Formula	System	Functional	Remark	Principal ²⁷Al hyperfine value (smallest in size) [MHz]	Principal ²⁷Al hyperfine value (middle in size) [MHz]	Principal ²⁷Al hyperfine value (largest in size) [MHz]
corundum (alumina)	carbon-nitrogen pair (C$_{Al}$–N$_{O}$), charge -1, spin 1/2, about C1 symmetry, nucleus: Al with 5 O at 1.76 to 2.08 Å and 1 N at 1.99 Å, 2.96 Å from the atom with the most spin	DFT-HSE06	this charge is never the stable one; the isotropic part lacks core polarization	62.9	63.2	74.6